Calculated properties

Q: What does transition-state theory on ωB97M-V//PBE0-D3(BJ) give for the gas-phase reaction Ru(MeCp)(dmpd) + NH3 → Ru(dmpd)(NH2) + MeCpH (dmpd: 2,4-dimethylpentadienyl) (remark: not checked against measurements; the saddle lies below the separated products; the barrier from the reactants' complex may be much higher)?
A: The log10 of the reaction frequency per molecule (s⁻¹) in 100 Pa of co-reactant at 200 °C is -21.4, the log10 of the reaction frequency per molecule (s⁻¹) in 100 Pa of co-reactant at 300 °C is -17.4 and the log10 of the reaction frequency per molecule (s⁻¹) in 100 Pa of co-reactant at 400 °C is -14.5.

Task: estimate the PBEsol + Boltzmann transport result for C16 copper dialuminide (remark: the same calculation in r2SCAN missed its lab check).
Answer: a-axis phonon-limited resistivity at 373 K 6.62 μΩ-cm, ρ_c(373 K), phonon-limited 6.36 μΩ-cm and ρ_ph,avg at 373 K (average over directions) 6.53 μΩ-cm

Task: estimate the r²SCAN-D4//ωB97X-D3(BJ) result for gaseous RhH(CO)4 (name: tetracarbonylhydridorhodium) (remark: not checked against measurements).
Answer: ionisation energy (vertical) 9.09 eV, adiabatic ionization potential 8.32 eV, adiabatic electron affinity (rearranged anion) 0.92 eV and VDE of the rearranged anion 2.03 eV

Q: What does HSE give for a vacancy of O next to a vacancy of O in Si2N2O [Cmc21] (charge -1, spin 1/2, about Cs symmetry, nucleus: N with 3 Si at 1.72 to 1.83 Å, 1.83 Å from the atom with the most spin, mean of 2 alike)?
A: The a_iso(¹⁴N) is 16.1 MHz, the b(¹⁴N) in A∥ = a + 2b is 0.82 MHz, the quadrupolar coupling constant C_Q for nitrogen-14 is -2.36 MHz, the η_Q is 0.35, the local spin population from Voronoi analysis is 0.024 electrons and the PAW-sphere s spin population of the atom is 0.005 electrons.

Q: What does transition-state theory with Eckart tunneling on PBE0-D3(BJ)//ωB97X-D3(BJ) give for the gas-phase reaction Hf(MeCp)2(CH3)2 + SiH3OH → Hf(OSiH3)(MeCp)(CH3)2 + MeCpH (second reactant: a molecular model of a lone silanol, in its smallest model; surface modeled: silica; MeCpH: 1-methylcyclopentadiene) (remark: not checked against measurements; part of the path wasn't followed, so the barrier may be higher)?
A: The log10 k at 100 °C (high-pressure limit, k in cm³ molecule⁻¹ s⁻¹) is -22.6, the log10 k at 200 °C (high-pressure limit, k in cm³ molecule⁻¹ s⁻¹) is -21.1, the log10 k at 300 °C (high-pressure limit, k in cm³ molecule⁻¹ s⁻¹) is -20.1 and the log10 k at 400 °C (high-pressure limit, k in cm³ molecule⁻¹ s⁻¹) is -19.3.

Task: estimate the rev-vdW-DF2//r²SCAN+rVV10 result for the removal of one surface atom as SiH4(g) on initially bare CoSi2(111), ending in a Si-Co-Si trilayer, after adsorbing 8.2 H per nm² (1.10 nm² cell) (remark: not checked against measurements; an upper bound).
Answer: removal energy of the most easily removed site found, with surface species providing any ligands 3.02 eV

Q: What does r²SCAN+rVV10 give for H2 adsorbed on amorphous Si3N4 with 4.3 NH2 and 4.3 NH per nm², carrying the product of Mo(C6H6)2 → Mo(C6H6)* + C6H6 (1.16 nm² cell) (remark: not checked against measurements; includes a rearrangement of the surface; one patch of a glass that a learned potential made; the adsorbed molecule has a nearly broken bond; the precursor's own reaction is doubtful; the slab has a lower form)?
A: The molecular adsorption energy (negative if bound) is -0.18 eV.

Task: estimate the r²SCAN result for Ia-3 In2O3 containing 1.9×10²¹ Cl atoms/cm³ in place of 4.17% of the O atoms (periodic array of neutral dopants, at the undoped r2SCAN lattice, no spin-orbit coupling) (remark: not checked against measurements).
Answer: doped-to-undoped band velocity ratio at the Fermi surface, corrected for supercell band folding 0.99, band-unfolding weight on the Fermi surface 96 %, projection of the band onto Cl atoms at the Fermi surface 1.8 % and projected weight of the undoped band on the atom to be replaced, at the Fermi surface 1.9 %

Task: estimate the transition-state theory on r²SCAN+rVV10 result for the reaction [C6H4N3]* + Hf(NMe2)4 → NMe2* + [C6H4N3]Hf(NMe2)3 (Hf(NMe2)4 = tetrakis(dimethylamido)hafnium) at a full inhibitor layer of benzotriazole (bound by benzotriazole + OH* → C6H4N3* + H2O; 2.1 per nm²) on OH-terminated amorphous SiO2 (4.1 OH nm⁻²) (1.45 nm² cell, gas at 10 Pa) (remark: not checked against measurements; an unconfirmed saddle; one patch of a glass that a learned potential made; the slab has a lower form; with estimated vibrations).
Answer: log10 of the site-normalized net reaction rate in s⁻¹ at 150 °C, with competing channels neglected -4.9, log10 of the site-normalized net reaction rate in s⁻¹ at 250 °C, with competing channels neglected -4.9 and log10 of the site-normalized net reaction rate in s⁻¹ at 350 °C, with competing channels neglected -4.9

Task: estimate the RPBE//r²SCAN+rVV10 result for the etch step CF3I(g) → CF3 (on 1 O and 1 Ti) + I (on 1 Ti) (CF3I breaking its C-I bond) on TiO2 (rutile, P4₂/mnm, clean (110) surface) (1.15 nm² cell) (remark: not checked against measurements; sensitive to the slab's thickness).
Answer: intrinsic activation energy (relative to the adsorbed reactant) 2.18 eV, apparent activation barrier relative to the separated reactants 2.36 eV, reverse barrier 2.93 eV and highest overall barrier between any state and a later state on the energy profile 2.36 eV

Q: What does r²SCAN-D4//PBE0-D3(BJ) give for the gas-phase reaction AlMe2(NMe2) → AlHMe2 + MeN=CH2 (remark: not checked against measurements)?
A: The enthalpy of reaction at 298 K is 194.1 kJ mol⁻¹.

Task: estimate the ωB97M-V/C-PCM//B3LYP-D4 result for OH⁻ attack on a SiH2F-GeH3 cluster representing SiGe with Si–Ge bond rupture in aqueous medium (3 further explicit waters, etchant at 1 mol/L, associative path) (remark: this method missed its lab check; the change with temperature is unreliable; rough, as its top isn't a saddle; ωB97M-V's barriers for Ge and SiGe are far above those from measured etch rates).
Answer: log₁₀(k_TST/s⁻¹) per bond (80 °C, [etchant] = 1 M) 5.0